Calculated properties

| Crystal | Case | Theory | Remark | Mean energy of the minority-spin Mo d level in the conduction band above the valence band edge [eV] | Minority-spin Mo d conduction-band level bottom above the VBM [eV] | Maximum energy of the minority-spin Mo d level within the conduction band above the VBM [eV] | Occupancy of the minority-spin Mo d level in the conduction band [%] | Fraction of the minority-spin Mo d conduction-band state localized on Mo [%] |
|---|---|---|---|---|---|---|---|---|
| Zn2SnO4 (P4122) with Mo on 3.12% of the Zn sites (7.7×10²⁰ cm⁻³) | periodic array of neutral dopants, site beside 6 O, at the undoped r2SCAN lattice, no spin-orbit coupling | r²SCAN | not checked against measurements | 4.65 | 4.24 | 5.01 | 0.0 | 56 |